Calculations on interstitial hydrogen (Hᵢ) diffusion in titanium carbosilicide in P6₃/mmc (tunneling neglected, along the fastest diffusion direction, which lies in the (001) plane) with r2SCAN+rVV10 + harmonic transition-state theory on rescaled r2SCAN geometries and vibrations (remark: not checked against measurements) yield a log10 diffusivity (m²/s, T = 100 °C) of -11.6, a log10 diffusivity (m²/s, T = 400 °C) of -9.3, a log10 diffusivity (m²/s, T = 800 °C) of -8.2, a diffusion E_a (local Arrhenius slope, 400 °C) of 0.39 eV and a common logarithm of the diffusion frequency factor D₀ in m²/s at 400 °C of -6.4. With r2SCAN+rVV10 + harmonic transition-state theory on rescaled r2SCAN geometries and vibrations, we obtain for C migration by the interstitial mechanism in Ta4N3 in I4/mmm (on the way C takes a site of N and pushes that atom out, in the fastest direction, within the (001) plane) (remark: not checked against measurements; a lower path may have been missed) a log10 diffusivity (m²/s, T = 100 °C) of -63.4, a log10 diffusivity (m²/s, T = 400 °C) of -37.4, a log10 diffusivity (m²/s, T = 800 °C) of -25.4, a diffusion E_a (local Arrhenius slope, 400 °C) of 4.31 eV and a common logarithm of the diffusion frequency factor D₀ in m²/s at 400 °C of -5.2. With RPBE + harmonic transition-state theory on rescaled r2SCAN geometries and vibrations, we obtain for an added argon atom in amorphous TiSi (without quantum tunnelling, averaged across cells) (remark: not checked against measurements; a site's energy may be too low, if the glass itself settled; a most stable site has a host atom moved to another place, and a lower one may have been missed; the chain of hops may not join up in DFT; for H in metallic glasses such barriers are mostly above the measured ones; a learned potential made the glass; may be off by several orders of magnitude) a log₁₀[D(25 °C)/(m²/s)] of -58.6, a log₁₀[D(100 °C)/(m²/s)] of -48.3 and a log₁₀[D(400 °C)/(m²/s)] of -30.0. With RPBE + harmonic transition-state theory on rescaled r2SCAN geometries and vibrations, we obtain for interstitial bromine (Brᵢ) diffusion in dititanium nitride in P4₂/mnm (slowest axis, ∥ (001) plane) (remark: not checked against measurements; the small cell strains the saddle, raising its energy; one saddle of the network is mostly a move of host atoms, with an assumed prefactor; rough, as the barrier is comparable to kT) a log10 diffusivity (m²/s, T = 100 °C) of -35.4, a log10 diffusivity (m²/s, T = 400 °C) of -22.6, a log10 diffusivity (m²/s, T = 800 °C) of -16.7, a diffusion E_a (local Arrhenius slope, 400 °C) of 2.12 eV and a common logarithm of the diffusion frequency factor D₀ in m²/s at 400 °C of -6.7. With r2SCAN+rVV10 + harmonic transition-state theory on rescaled r2SCAN geometries and vibrations, we obtain for interstitial sulfur (Sᵢ) diffusion in AlSc in Pm3̄m (remark: not checked against measurements; the whole cell distorts at a saddle, so it may depend much on the cell's size; most of the impurity would be trapped at vacancies, so a measured diffusivity would be lower) a log10 diffusivity (m²/s, T = 100 °C) of -21.1, a log10 diffusivity (m²/s, T = 400 °C) of -14.4, a log10 diffusivity (m²/s, T = 800 °C) of -11.3, a diffusion E_a (local Arrhenius slope, 400 °C) of 1.12 eV and a common logarithm of the diffusion frequency factor D₀ in m²/s at 400 °C of -6.0. With r2SCAN + harmonic transition-state theory on rescaled RPBE geometries and vibrations, we obtain for interstitial argon (Arᵢ) diffusion in cobalt metal in Fm3̄m (FM) (remark: not checked against measurements; the small cell strains the interstitial, raising its energy; the small cell strains the saddle, raising its energy; this functional tends to overestimate metals' moments; most of the impurity would be trapped at vacancies, so a measured diffusivity would be lower) a log10 diffusivity (m²/s, T = 100 °C) of -15.3, a log10 diffusivity (m²/s, T = 400 °C) of -11.2, a log10 diffusivity (m²/s, T = 800 °C) of -9.3, a diffusion E_a (local Arrhenius slope, 400 °C) of 0.68 eV and a common logarithm of the diffusion frequency factor D₀ in m²/s at 400 °C of -6.1. Calculations on interstitial nitrogen (Nᵢ) diffusion in tantalum disilicide in P6₂22 (direction of maximum diffusivity, which lies in the (001) plane) with r2SCAN+rVV10 + harmonic transition-state theory on rescaled r2SCAN geometries and vibrations (remark: not checked against measurements; a lower path may have been missed) yield a log10 diffusivity (m²/s, T = 100 °C) of -19.4, a log10 diffusivity (m²/s, T = 400 °C) of -13.6, a log10 diffusivity (m²/s, T = 800 °C) of -10.9, a diffusion E_a (local Arrhenius slope, 400 °C) of 0.97 eV and a common logarithm of the diffusion frequency factor D₀ in m²/s at 400 °C of -6.3. With PBEsol + harmonic transition-state theory on rescaled r2SCAN geometries and vibrations, we obtain for interstitial phosphorus (Pᵢ) diffusion in molybdenum mononitride in Pnma (P on the N site with that atom kicked out in the ground state, along the fastest diffusion direction, [001]) (remark: not checked against measurements; the small cell strains the interstitial, raising its energy; the small cell strains the saddle, raising its energy; one saddle of the network is mostly a move of host atoms, with an assumed prefactor; a lower path may have been missed; most of the impurity would be trapped at vacancies, so a measured diffusivity would be lower; reaching this path from the most stable site may cost more) a log10 diffusivity (m²/s, T = 100 °C) of -51.9, a log10 diffusivity (m²/s, T = 400 °C) of -31.7, a log10 diffusivity (m²/s, T = 800 °C) of -22.3, a diffusion E_a (local Arrhenius slope, 400 °C) of 3.36 eV and a common logarithm of the diffusion frequency factor D₀ in m²/s at 400 °C of -6.6. With PBEsol + harmonic transition-state theory on rescaled r2SCAN geometries and vibrations, we obtain for F migration by the interstitial mechanism in Zr in P63/mmc (in the slowest direction, nearly isotropic) (remark: not checked against measurements) a log10 diffusivity (m²/s, T = 100 °C) of -22.7, a log10 diffusivity (m²/s, T = 400 °C) of -15.4, a log10 diffusivity (m²/s, T = 800 °C) of -12.0, a diffusion E_a (local Arrhenius slope, 400 °C) of 1.21 eV and a common logarithm of the diffusion frequency factor D₀ in m²/s at 400 °C of -6.4. Calculations on interstitial bromine (Brᵢ) diffusion in copper in Fm3̄m (along the migration path, Br displaces a host Cu atom and occupies its site) with PBEsol + harmonic transition-state theory on rescaled r2SCAN geometries and vibrations (remark: not checked against measurements; the small cell strains the interstitial, raising its energy; the small cell strains the saddle, raising its energy; one saddle of the network is mostly a move of host atoms, with an assumed prefactor; one hop wasn't confirmed by a DFT saddle, so a barrier may be higher; most of the impurity would be trapped at vacancies, so a measured diffusivity would be lower) yield a log10 diffusivity (m²/s, T = 100 °C) of -11.5, a log10 diffusivity (m²/s, T = 400 °C) of -9.8, a log10 diffusivity (m²/s, T = 800 °C) of -9.0, a diffusion E_a (local Arrhenius slope, 400 °C) of 0.27 eV and a common logarithm of the diffusion frequency factor D₀ in m²/s at 400 °C of -7.7. Calculations on an added fluorine atom in amorphous W₆₄B₂₀N₁₆ (without quantum tunnelling, averaged across cells) with r2SCAN + harmonic transition-state theory (remark: not checked against measurements; a site's energy may be too low, if the glass itself settled; a most stable site has a host atom moved to another place, and a lower one may have been missed; one hop may have a higher saddle; a cell of the glass isn't fully settled; the settled glass's own saddles weren't calculated, which makes the barrier unsure; an unconverged hop may be higher; leaves out a cell with no converged saddle; for H in metallic glasses such barriers are mostly above the measured ones; a learned potential made the glass; may be off by several orders of magnitude) yield a log₁₀[D(25 °C)/(m²/s)] of -63.9, a log₁₀[D(100 °C)/(m²/s)] of -52.4 and a log₁₀[D(400 °C)/(m²/s)] of -32.2. Calculations on I migration by the interstitial mechanism in RhAl in Pm-3m with RPBE + harmonic transition-state theory on rescaled r2SCAN geometries and vibrations (remark: not checked against measurements; the small cell strains the interstitial, raising its energy; the small cell strains the saddle, raising its energy; most of the impurity would be trapped at vacancies, so a measured diffusivity would be lower) yield a log10 diffusivity (m²/s, T = 100 °C) of -16.0, a log10 diffusivity (m²/s, T = 400 °C) of -12.1, a log10 diffusivity (m²/s, T = 800 °C) of -10.2, a diffusion E_a (local Arrhenius slope, 400 °C) of 0.65 eV and a common logarithm of the diffusion frequency factor D₀ in m²/s at 400 °C of -7.2. With r2SCAN+rVV10 + harmonic transition-state theory on rescaled r2SCAN geometries and vibrations, we obtain for interstitial sulfur (Sᵢ) diffusion in elemental ruthenium in P6₃/mmc (direction of maximum diffusivity, which lies in the (001) plane) (remark: not checked against measurements; the small cell strains the interstitial, raising its energy; the small cell strains the saddle, raising its energy; most of the impurity would be trapped at vacancies, so a measured diffusivity would be lower) a log10 diffusivity (m²/s, T = 100 °C) of -18.6, a log10 diffusivity (m²/s, T = 400 °C) of -13.1, a log10 diffusivity (m²/s, T = 800 °C) of -10.5, a diffusion E_a (local Arrhenius slope, 400 °C) of 0.92 eV and a common logarithm of the diffusion frequency factor D₀ in m²/s at 400 °C of -6.2.